DFT results

formula, case, method, remark, result
"Li-Ga co-doped h-BN-like ZnO (25% Li, 25% Ga of cation sites), constrained to be planar", "fully relaxed Zn24Li12Ga12O48 supercell, one special quasi-random structure", LDA, the same calculation in HSE06 missed its lab check, theoretical band gap (counting any defect levels) 0.54 eV
polar orthorhombic (Pca21) Hf0.5Zr0.5O2 with Er on 6.25% of the cation sites and compensating vacancies on 1.56% of the O sites, "(111) film, 0% biaxial strain, one Hf15Zr15Er2O63 SQS", HSE06 on r²SCAN+rVV10 geometries, not checked against measurements; 4f levels left out, theoretical band gap (counting any defect levels) 4.89 eV
layered hexagonal (held flat) Al0.75Sc0.25N with Ca on 4.17% of the cation sites and O on 4.17% of the anion sites, "stress-free, one quasi-random Al34Sc12Ca2N46O2 cell", HSE06 on r²SCAN+rVV10 geometries, this method missed its lab check, theoretical band gap (counting any defect levels) 3.14 eV
polar orthorhombic (Pca21) ZrO2 with Be on 3.12% of the cation sites and compensating vacancies on 1.56% of the O sites, "(001) thin film, -2% epitaxial strain, one Zr31BeO63 SQS supercell, lowest unconstrained path found for ferroelectric switching of 32 f.u.", HSE06 on r²SCAN+rVV10 geometries, -, theoretical band gap (at the transition state) 5.48 eV
polar orthorhombic (Pca21) HfO2 with Sc on 6.25% of the cation sites and compensating vacancies on 1.56% of the O sites, "epitaxial constraint: polar phase (001), biaxial strain -2%, orientation of lowest energy for this phase, 1 SQS, Hf30Sc2O63", HSE06 on r²SCAN+rVV10 geometries, not checked against measurements, theoretical band gap (counting any defect levels) 5.09 eV
polar orthorhombic (Pca21) Hf0.5Zr0.5O2 with Sr on 3.12% of the cation sites and compensating vacancies on 1.56% of the O sites, "(001) thin film, +2% epitaxial strain, one Zr16Hf15SrO63 SQS supercell, lowest unconstrained path found for ferroelectric switching of 32 f.u.", HSE06 on r²SCAN+rVV10 geometries, -, theoretical band gap (at the transition state) 5.13 eV
polar orthorhombic (Pca21) HfO2 with La on 3.12% of the cation sites and P on 3.12% of the cation sites, "stress-free, one quasi-random Hf30LaPO64 cell", HSE06 on r²SCAN+rVV10 geometries, not checked against measurements, theoretical band gap (counting any defect levels) 5.82 eV
Hf0.25Zr0.75O2 in the antipolar Pbca structure with a cation-site Si doping level of 3.12%, "fully relaxed Zr24Hf7SiO64 supercell, one special quasi-random structure", r²SCAN+rVV10, not checked against measurements, theoretical band gap (counting any defect levels) 4.16 eV
layered hexagonal (held flat) GaN with Mg on 25% of the cation sites and Sn on 25% of the cation sites, "stress-free, one quasi-random Ga24Mg12Sn12N48 cell", HSE06 on r²SCAN+rVV10 geometries, this method missed its lab check, theoretical band gap (counting any defect levels) 1.41 eV
5-layer stack of H-MoTe2 in AbA BcB CaC AbA CaC stacking, "stacking listed bottom to top, anions in uppercase", LDA, not checked against measurements, theoretical band gap 0.72 eV
polar orthorhombic (Pca21) HfO2 with Ti on 12.5% of the cation sites, "clamped to the polar phase's (001) plane at 0% biaxial strain, in its own lowest orientation, one quasi-random Hf28Ti4O64 cell", PBEsol, not checked against measurements, theoretical band gap (counting any defect levels) 2.92 eV
bilayer of H-WSeTe (Se-W-Te from the bottom) in AbA CbC stacking, "stacking listed bottom to top, anions in uppercase", rev-vdW-DF2, not checked against measurements, theoretical band gap 0.89 eV